CoRuNi2Cu8 (I4/mmm) | MACE-MPA-0 (machine-learned potential) | bulk modulus: 150 GPa
Mg3CdGeO6 (R3m) | PET-OMat-S (machine-learned potential) | bulk modulus: 110 GPa
MgMn4S3Se2 (R3m), constrained to the MgCd4S3Se2 lattice | r2SCAN | bulk modulus: 39 GPa
CdZn5SSe5 (P3m1) | Stillinger-Weber (force field) | bulk modulus: 64 GPa
Hf2Al (Cmcm) | PBEsol | bulk modulus: 113 GPa
NiPdSi (P4/nmm) | PBEsol | bulk modulus: 208 GPa
MgTlAlTe4 (I-4) | LDA | bulk modulus: 33 GPa
RbAsF4 (C2) | PBEsol | bulk modulus: 16 GPa
Sn2Te (P63/mmc) | PBEsol | bulk modulus: 49 GPa
LiVPtHg (F-43m), constrained to the LiVPtZn lattice | optB88-vdW | bulk modulus: 245 GPa
Zr2CoPtCu2In2 (P-4m2), constrained to the Zr2CoPtCu2Al2 lattice | r2SCAN | bulk modulus: 220 GPa
BaCdBiBr (P4/nmm) | r2SCAN | bulk modulus: 29 GPa
NbMo3 (Immm) | PBEsol | bulk modulus: 256 GPa
Rh4Ni (R-3m) | PBEsol | bulk modulus: 278 GPa
Hf2ZrTaO8 (Pmm2) | MACE-MPA-0 (machine-learned potential) | bulk modulus: 120 GPa
ZnSc2O (R-3m) | HSE06 | bulk modulus: 107 GPa
CdMnSn (P4/nmm) | MACE-MPA-0 (machine-learned potential) (remark: not the ground state) | bulk modulus: 50 GPa
MoPtAu (Cmmm), on the lattice of MoPdPt | PET-OMat-S (machine-learned potential) | bulk modulus: 266 GPa
Li2Ba2AsBi (P-6m2) | PET-OMat-S (machine-learned potential) | bulk modulus: 30 GPa
Y3Co3In (Cmcm) | PBEsol | bulk modulus: 94 GPa
TaRh6Al5 (Cmmm) | MACE-MPA-0 (machine-learned potential) (remark: doubtful: the cell is unstable against strain in DFT) | bulk modulus: 213 GPa
Ba3GeO (Pm-3m), constrained to the Ba3SnO lattice | PBEsol | bulk modulus: 34 GPa
Ti10Mn8FeMo (I4/mmm) | PBEsol | bulk modulus: 198 GPa
VTiAs2 (Pmc2_1) | PBEsol | bulk modulus: 131 GPa